Computed values

Crystal  Symmetry  measured  Method  Remark  ΔEf [eV per atom]
half-Heusler ZnNaAs  -  -  LAK  -  -0.41
trigonal TaWC2  P3m1  -  r2SCAN meta-GGA  -  0.20
trigonal In3Ag2  P-3m1  -  r2SCAN meta-GGA  -  0.00
zinc-blende boron monophosphide  F-43m  formation enthalpy = -115.5 kJ/mol (cubic, 298 K)  WC  -  -0.45
orthorhombic Al2Ba3Si2  Immm  -  SCAN  doubtful: it includes the strain energy of another functional's geometry  -0.44
trigonal ordered Mg0.5Zn0.5Se  P3m1  -  DFT-LDA  -  -0.93
HfTaCN  P3m1  -  PW91  -  -1.08
hexagonal vanadium monoarsenide (VAs)  P63/mmc  -  DFT (PBEsol)  -  -0.53
purple plague (gold dialuminide)  -  formation enthalpy = -30.2 kcal/mol (298 K)  DFT (PBEsol)  -  -0.45
tetragonal NbTi3N4  P4/mmm  -  DFT (PBEsol)  -  -1.73
tetragonal ordered Cs0.5K0.5HF2  I422  -  r2SCAN meta-GGA  -  -2.40
tetragonal WHfTaC3  I4mm  -  PET-OMAD-S (machine-learned potential)  -  -0.51
tetragonal NbSiC2  P-4m2  -  DFT-LDA  doubtful: it includes the strain energy of another functional's geometry  0.24
tetragonal ordered Mg0.25Zn0.75S  I-42m  -  DFT (PBEsol)  -  -0.96
rhombohedral InBP2  R3m  -  PET-OMAD-S (machine-learned potential)  -  0.12
trigonal ZrHf2CN2  P3m1  -  DFT (PBE)  doubtful: it includes the strain energy of another functional's geometry  -1.65
tetragonal ordered Sc0.5Ga0.5N  P-4m2  -  DFT (PBEsol)  -  -1.08
delafossite CuScO2  R-3m  -  DFT-LDA  doubtful: it includes the strain energy of another functional's geometry  -2.62
hexagonal carborundum (SiC)  P63/mmc  SiC (phase not stated): formation enthalpy = -65.3 kJ/mol, or -0.338 eV/atom (298 K)  r2SCAN meta-GGA  doubtful: it includes the strain energy of another functional's geometry  0.50
tetragonal ordered Ga0.25Sc0.25In0.5N  I-4m2  -  DFT (PBEsol)  -  -0.43
rhombohedral ordered Hf0.5Zr0.5C  R-3m  -  MACE-MPA-0 (machine-learned potential)  -  -0.95
CsK2Bi  Fm-3m  -  PET-MAD-S 1.6+D3(BJ) (machine-learned potential)  -  -0.57
orthorhombic titanium(IV) selenide (TiSe2)  Pbcn  -  MACE-MPA-0 (machine-learned potential)  -  -0.97
orthorhombic TiWN  Pmn21  -  BLYP  -  -0.90
AuCu3-type In3Sc  -  -  PET-OMAD-S (machine-learned potential)  -  -0.37
tetragonal PdCu2H2  I4/mmm  -  PET-MAD-S 1.6 (machine-learned potential)  -  0.06
MgZn3Se4  I-42m  -  r2SCAN meta-GGA  doubtful: it includes the strain energy of another functional's geometry  -1.00
TiNbC2  P4/mmm  -  DFT (PBEsol)  -  -0.81
tetragonal Ga3P2Sb  I-4m2  -  PET-OMAD-S (machine-learned potential)  -  -0.26
orthorhombic PtRuW2  Pmm2  -  r2SCAN meta-GGA  -  -0.09
tetragonal Ga2ScYN4  P4mm  -  PET-OMat-S (machine-learned potential)  -  -0.88
orthorhombic Al3P2As  Imm2  -  PET-MAD-S 1.6 (machine-learned potential)  -  -0.69